According to r²SCAN, CdGa2GeN4 (I-42m) has a crystal density of 6.440 g/cc, an average nearest-neighbour interatomic distance of 1.937 angstrom, a unit cell dimension a of 4.701 angstrom, a c-axis lattice parameter of 8.881 angstrom and a mean nearest-neighbour (NN) distance of gallium for a coordination number of 4 of 1.973 angstrom. According to r²SCAN, monoclinic AgAuCd4Ga2O8 (C2) has a crystal density of 7.035 g/cc, an average nearest-neighbour interatomic distance of 1.996 angstrom, a unit cell dimension a of 6.857 angstrom, a b lattice parameter of 10.22 angstrom, a c-axis lattice parameter of 6.884 angstrom and a lattice angle β of the conventional cell of 90.07 deg.